| Compound | Symmetry | Method | Result |
|---|---|---|---|
| C₁₂H₂₀OS₄ | P1̄ | r²SCAN+rVV10 | average volume per atom 10 Å³/atom |
| La₂I₃Cl₃ | P6̄ | r²SCAN+rVV10 | energy offset between the first and second valence bands 0.00 eV |
| TaRuZn | Cmcm | r²SCAN | Ta 5d PDOS per atom integrated over occupied states 4.0; centroid of the occupied Ta 5d PDOS (E_F = 0) -2.59 eV; Ru 4d PDOS per atom integrated over occupied states 7.5; centroid of the occupied Ru 4d PDOS (E_F = 0) -2.77 eV; Zn 3d PDOS per atom integrated over occupied states 9.9; centroid of the occupied Zn 3d PDOS (E_F = 0) -7.59 eV |
| Cs₂Hg₂GeBr₄ | I4/mmm | r²SCAN+rVV10 | m_n* parallel to the (001) plane 0.67 mₑ; m_e*[001] 0.033 mₑ |
| Co6CuP4 | P-6m2 | r²SCAN | avg. Bader charge (Co) 0.20 e; avg. Bader charge (Cu) 0.47 e; avg. Bader charge (P) -0.41 e |
| Cs₃Y₂PaSe₆ | C2/m | r²SCAN+rVV10 | Pa spin moment magnitude (with SOC) 1.04 μ_B |
| UFe2P2 | I4/mmm | r²SCAN | U 6d PDOS per atom integrated over occupied states 3.0; U 5f PDOS per atom integrated over occupied states 3.0; centroid of the occupied U 5f PDOS (E_F = 0) -1.04 eV; Fe 3d PDOS per atom integrated over occupied states 6.9; centroid of the occupied Fe 3d PDOS (E_F = 0) -2.34 eV; P 3p PDOS per atom integrated over occupied states 3.5 |
| MoCo₄Ni₁₅ | P4/mmm | r²SCAN | average volume per atom 11 Å³/atom |
| CoIrZnGe | F-43m | r²SCAN | Co spin moment magnitude (with SOC) 1.29 μ_B |
| Rh₂PdCu₉ | P4/mmm | r²SCAN | nearest-neighbour spacing d(Cu–Cu) 2.57 angstrom; distance between the nearest palladium and copper atoms 2.58 angstrom; distance between the nearest rhodium and copper atoms 2.58 angstrom |
| Na₆Hf₂O₇ | P1̄ | r²SCAN | electron effective mass m_e* at 13° from c 0.51 mₑ; effective electron mass along a direction 12° from [010] 0.66 mₑ; electron effective mass at 7° from the normal to the bc plane 0.75 mₑ |
| Li₃Cr₂PaTe₆ | C2/m | r²SCAN+rVV10 | Cr spin moment magnitude (with SOC) 3.65 μ_B; Pa spin moment magnitude (with SOC) 0.68 μ_B; total spin moment M_spin with spin–orbit coupling (SOC) 7.96 μB per formula unit |
| Pt₉Al₂Sn | P4/mmm | r²SCAN | DOS(E_F) 0.54 per eV per atom |
| K₃PmAc₂S₆ | C2/m | r²SCAN+rVV10 shifted to the HSE06 gap | RI at 589 nm (34° from the c axis) 2.11; refractive index along the b axis at 589 nm 2.23; n (λ = 589 nm, E at 49° to a) 2.24 |
| CsHgScTe₃ | Cmcm | r²SCAN+rVV10 | average volume of cesium atoms by Bader partitioning 38.5 Å3; average volume of mercury atoms by Bader partitioning 25.7 Å3; average volume of scandium atoms by Bader partitioning 12.4 Å3; average volume of tellurium atoms by Bader partitioning 44.0 Å3 |
| C₁₃H₂₄OS₂ | P2₁ | r²SCAN+rVV10 | average electron effective mass 3.20 mₑ |
| Cu2WSe4 | P-42m | r²SCAN+rVV10 | average volume per atom 24 Å³/atom |
| Ca₂NiO₄ | I4/mmm | HSE06 | computed energy band gap 0.0 eV |
| Nb2Pd9Te | P4/mmm | r²SCAN | enthalpy of formation -0.4 eV per atom |
| Eu2Te4O11 | C2/c | r²SCAN | B_0 53 GPa |
| CaIrZn | Imma | r²SCAN | Ir 5d PDOS per atom integrated over occupied states 8.6; centroid of the occupied Ir 5d PDOS (E_F = 0) -2.24 eV; Zn 3d PDOS per atom integrated over occupied states 10; centroid of the occupied Zn 3d PDOS (E_F = 0) -7.36 eV |
| DyScSb | P4/nmm | r²SCAN+rVV10 | wavelength of the reflectance dip 500 nm; dip reflectivity R_dip 35 % |
| CsNbB₂O₆ | Pmn2₁ | HSE06 | computed energy band gap 4.8 eV |
| Ca₂Pt₂P | C2/c | r²SCAN | elastic modulus c44 34.1 GPa; elastic modulus c55 32.6 GPa; elastic modulus c66 53.9 GPa; elastic modulus c15 -3.2 GPa; elastic modulus c25 4.4 GPa; elastic modulus c35 -9.7 GPa |
| HfZr₂AgN | P4/mmm | r²SCAN | computed energy band gap 0.0 eV |
| YbZrSi₂O₇ | C2 | r²SCAN | average volume per atom 13 Å³/atom |
| RbPtUTe₃ | Cmcm | r²SCAN+rVV10 | magnetic moment 0.0 μ_B/atom |
| C30H18N4O6 | P1 | r²SCAN+rVV10 | distance between the nearest carbon and hydrogen atoms 1.08 angstrom; distance between the nearest oxygen and nitrogen atoms 1.23 angstrom; distance between the nearest carbon and nitrogen atoms 1.33 angstrom; distance between the nearest carbon and oxygen atoms 1.35 angstrom; nearest-neighbour spacing d(C–C) 1.37 angstrom |
| Ti₄CoNi | P4/mcc | r²SCAN | distance between the nearest titanium and cobalt atoms 2.50 angstrom; nearest-neighbour spacing d(Ni–Ni) 2.52 angstrom |
| La3NiIn11 | P4/mmm | r²SCAN | bare intraband plasma frequency ħω_p 4.48 eV; unscreened plasma energy (minimum over polarisation directions) 3.15 eV; first (lowest) plasmon energy 11.98 eV; LSPR quality factor −ε′/ε″ (λ = 633 nm) 0.59; total solar absorptance of an opaque surface 30 %; T_vis of a 10 nm film 20 % |
| Ba₂SrTc₂N₆ | C2/m | r²SCAN with spin–orbit coupling | valence-band spin splitting 0.00 meV; valence-band spin-splitting strength α_v 0.00 eV Å; SOC-induced conduction-band spin splitting 0.00 meV; spin-splitting coefficient α_CB 0.00 eV Å |
| LaCuSnS3 | P21/m | r²SCAN | density-of-states mass of conduction electrons 1.0 mₑ; 300 K effective density of conduction-band states N_C 2.6e+19 per cm³; gap to the next-higher conduction band 0.46 eV; effective mass of holes 0.94 mₑ; m_h* (DOS) 2.0 mₑ; effective density of states at the valence band edge at room temperature 7.3e+19 per cm³ |